| Formula | Symmetry | Case | Functional | Remark | A_iso(²⁹Si) [MHz] | ²⁹Si anisotropic HFCC A_aniso (A∥ = A_iso + 2A_aniso) [MHz] |
|---|---|---|---|---|---|---|
| 4H-SiC | - | Ga_Si-Ga_Si, 4H polytype, charge -1, spin 1/2, on the hexagonal site of Si and the hexagonal site of Si, about Cs symmetry, nucleus: Si with 4 C at 1.85 to 1.90 Å, 3.56 Å from the atom with the most spin, mean of 2 alike | DD-PBE0 on HSE06 geometries | the isotropic part lacks core polarization | 7.82 | -0.19 |
| diamond cubic Si | Fd-3m | Pt on Si's site next to Sn on Si's site, charge +1, spin 1/2, about Cs symmetry, nucleus: Si with 3 Si at 2.34 to 2.36 Å and 1 Pt at 2.35 Å, with the most spin | r²SCAN on HSE06 geometries | the isotropic part lacks core polarization | -65.1 | -25.1 |